First-principles data

Calculations on Ni2InSn (P63/mmc) with BEEF-vdW yield a D(E) averaged from about 0.2 eV below to about 0.2 eV above E_F of 0.356 states/eV per atom.

With HSE06, we obtain for Pb2Ge3C (#8) (P = 4 GPa) a D(E) averaged from about 0.2 eV below to about 0.2 eV above E_F of 0.061 states/eV per atom.

With r2SCAN, we obtain for LiCu2BiS4 (I-42m) (-1.5% biaxial strain in the (001) plane) a D(E) averaged from about 0.2 eV below to about 0.2 eV above E_F of 0.438 states/eV per atom, a strain energy of 1.592 meV atom⁻¹ and an average in-plane normal stress (+ tensile, − compressive) of -0.796 GPa.

Calculations on GaAl2PAs2 (Immm) with HSE06 yield a D(E) averaged from about 0.2 eV below to about 0.2 eV above E_F of 0.320 states/eV per atom, an isotropic shear modulus μ (Hill approximation) of 44.76 GPa, a Hill-averaged Young's modulus of 116.0 GPa, a Poisson's ratio ν_H in the Hill approximation of 0.296, a v_L (polycrystal) of 5.693 km s⁻¹ and an aggregate shear-wave velocity V_S of 3.064 km s⁻¹.

Calculations on Ni2RhAl (#123) with LDA yield a D(E) averaged from about 0.2 eV below to about 0.2 eV above E_F of 1.199 states/eV per atom, a Fermi-surface average of v_F of 2.693 10⁵ m/s and a largest on-site spin moment of 0.000 μ_B.

Calculations on CaZr2Ru2 (#139) with rev-vdW-DF2 yield a D(E) averaged from about 0.2 eV below to about 0.2 eV above E_F of 0.648 states/eV per atom.

With r²SCAN+SOC, we obtain for MnFe2ZnN (P4/mmm) a D(E) averaged from about 0.2 eV below to about 0.2 eV above E_F of 0.463 states/eV per atom, a largest on-site spin moment of 3.422 μ_B and a largest absolute orbital contribution to an atom's magnetic moment of 0.040 μ_B.

With HISS, we obtain for Zr2AgAl3 (#166) a D(E) averaged from about 0.2 eV below to about 0.2 eV above E_F of 0.558 states/eV per atom.